DFT results

Calculations on AuPd4Ti4 (I4/mmm) with r2SCAN meta-GGA yield a K0 of 166 GPa.

With r2SCAN meta-GGA, we obtain for Au6YCa2 (C2/m) a Fermi-level density of states of 0.37 per eV per atom.

With r2SCAN meta-GGA, we obtain for AgLiS (Cmme) an electric field gradient Vzz at Li of 0.043 ×10²¹ V/m², an EFG asymmetry parameter η at the Li site of 0.92, a Li quadrupolar coupling constant CQ (absolute value) of 0.042 MHz, a Li NQR frequency ν_NQR (highest line) of 0.024 MHz, an electric field gradient Vzz at Ag of -19.4 ×10²¹ V/m² and an EFG asymmetry parameter η at the Ag site of 0.10.

With r2SCAN meta-GGA, we obtain for Pt2Pd2Ni (R-3m) a Ni 3d PDOS at EF (states/eV/Ni atom) of 0.33, a Pd 4d PDOS at EF (states/eV/Pd atom) of 1.15 and a Pt 5d PDOS at EF (states/eV/Pt atom) of 0.63.

With r2SCAN meta-GGA, we obtain for AlAg3 (Imm2) a V/N of 17 Å3/atom.

With r2SCAN meta-GGA, we obtain for Ga2Sn (Fd-3m) an optical dielectric constant (real part, 633 nm) of -58 and an ε2 at 633 nm of 18.

Calculations on PdYF7 (P2_1/c) with r2SCAN meta-GGA yield an electron effective mass mn* (density of states) of 10 mₑ, an electron effective density of states (Nc) at 300 K of 8.1e+20 cm⁻³, a splitting between the lowest and second-lowest conduction bands of 0.00 eV, a hole eff. mass of 6.5 mₑ, a DOS effective mass m*_DOS (holes) of 12 mₑ and a valence-band effective DOS at 300 K of 9.9e+20 cm⁻³.

With r2SCAN meta-GGA, we obtain for AuCs2H5 (I4mm) an average electron effective mass of 0.87 mₑ.

With r2SCAN meta-GGA, we obtain for γ′-trinickel aluminide (Pm-3m) an abs. cross section per particle volume (small sphere in water, 400–700 nm) of 16 μm²/μm³ and an abs. cross section per particle volume (small sphere in water, 700–1350 nm) of 3.1 μm²/μm³.

Calculations on ScHfCu6 (Pmm2) with r2SCAN meta-GGA yield an optical dielectric constant (real part, 633 nm) of -0.57 and an ε2 at 633 nm of 13.

With r2SCAN meta-GGA, we obtain for SnGaSc2 (P2_1/m) an interband imaginary permittivity ε″ at 0.5 eV of 32, an interband imaginary permittivity ε″ at 0.75 eV of 30, an interband imaginary permittivity ε″ at 1 eV of 18, an interband imaginary permittivity ε″ at 1.25 eV of 14, an interband imaginary permittivity ε″ at 1.5 eV of 14 and an interband imaginary permittivity ε″ at 2 eV of 15.

Calculations on La2SeS2 (P-3m1) with r2SCAN+rVV10 yield a number of electrons in occupied 5d states per La atom of 1.7, a number of electrons in occupied 4f states per La atom of 0.2, a La 4f-band center vs. VBM (occupied states) of -1.27 eV, a number of electrons in occupied 4p states per Se atom of 4.8, a Se 4p-band center vs. VBM (occupied states) of -1.53 eV and a number of electrons in occupied 3p states per S atom of 4.7.

With r2SCAN meta-GGA, we obtain for Zn2TlK2F7 (I4/mmm) a number of electrons in occupied 3d states per Zn atom of 10, a Zn 3d-band center vs. VBM (occupied states) of -3.72 eV, a number of electrons in occupied 2p states per F atom of 5.8 and a F 2p-band center vs. VBM (occupied states) of -2.89 eV.

With r2SCAN meta-GGA, we obtain for Hf2ScSr3O9 (P-3m1) a V/N of 14 Å3/atom.

Calculations on hexagonal barium titanium sulfide (P6_3/mmc) with r2SCAN meta-GGA yield a reflectance at 450 nm of 25 %, a reflectance at 550 nm of 28 %, a reflectance at 633 nm of 33 % and a reflectance at 650 nm of 33 %.

With r2SCAN+U+rVV10, we obtain for C8H16Mn3N6O16 (P-1) a C45 of -8.5 GPa, a C46 of 0.3 GPa and a C56 of 1.3 GPa.

With r2SCAN meta-GGA, we obtain for NbHfC2 (P4/mmm) a number of electrons in occupied 5d states per Hf atom of 2.8, a number of electrons in occupied 4d states per Nb atom of 3.8, a number of electrons in occupied 2p states per C atom of 3.3 and a DOS-weighted average of E − EF over occupied C 2p states of -3.93 eV.

With r2SCAN meta-GGA, we obtain for IrEuNaH6 (F-43m) an average volume of sodium atoms by Bader partitioning of 9.1 Å^3, an average volume of europium atoms by Bader partitioning of 19.6 Å^3, an average volume of iridium atoms by Bader partitioning of 19.4 Å^3 and an average volume of hydrogen atoms by Bader partitioning of 8.6 Å^3.

With r2SCAN meta-GGA, we obtain for NpPtMg2O8 (Cmmm) an absolute value of the spin moment μS at the Pt site (SOC included) of 0.39 μ_B and an absolute value of the spin moment μS at the Np site (SOC included) of 0.82 μ_B.

With r2SCAN meta-GGA, we obtain for tetragonal zirconium dioxide a Pugh ratio (K/G) of 2.67, a longitudinal sound velocity of 6.84 km/s, a transverse sound velocity of 3.42 km/s, a Debye-averaged speed of sound of 3.83 km/s, a Debye temperature (ΘD) of 509 K and a κ_min of 1.5 W/(m K). When ZrO2 (phase not stated) is measured, the longitudinal speed of sound is 7020 m/s, or 7.02 km/s (ceramic, sample density 5.70 g/cm3) and the transverse speed of sound is 3660 m/s, or 3.66 km/s (ceramic, sample density 5.70 g/cm3).

Calculations on CuAg2AsSe4 (I-4) with HSE06+SOC yield an average electron effective mass of 0.08 mₑ.

With r2SCAN+SOC, we obtain for orthorhombic lanthanum pentaphosphate a valence-band spin-splitting energy of 0.00 meV, a valence-band spin-splitting coefficient α of 0.00 eV Å, a SOC-induced conduction-band spin splitting of 0.00 meV and a SOC-induced spin-splitting parameter α (conduction band) of 0.00 eV Å.

With r2SCAN meta-GGA, we obtain for Y4Ag3 (I4/mmm) an optical dielectric constant (real part, 633 nm) of 0.87 and an ε2 at 633 nm of 14.

With r2SCAN meta-GGA, we obtain for Zn3Fe2Hf3 (P-62m) an interband imaginary permittivity ε″ at 0.5 eV of 69, an interband imaginary permittivity ε″ at 0.75 eV of 45, an interband imaginary permittivity ε″ at 1 eV of 49, an interband imaginary permittivity ε″ at 1.25 eV of 39, an interband imaginary permittivity ε″ at 1.5 eV of 32 and an interband imaginary permittivity ε″ at 2 eV of 20.